Calculations on thermal ALD of Ir on Ir(111) from Ir(Me-amd)(CO)2, then (CH3)3CNH2 (doses: 10 Pa for 2 s then 100 Pa for 10 s, with 5 s purges, Me-amd: N,N'-dimethylacetamidinate) with a mean-field microkinetic model on RPBE//rev-vdW-DF2 (worse than guessing on published processes) (remark: this model missed its lab check; the model has no sink for the precursor's carbon, so any that stays limits growth; unlimited, CVD-like growth from an endless supply of gas, with solid C favoured; not yet steady) yield a net Ir atom uptake per ALD cycle at 200 °C of 0.22 atoms/nm².